First-principles data

We ran r2SCAN meta-GGA on BN [R3m, rhombohedral] and found that its conduction-band effective mass is 0.49 mₑ.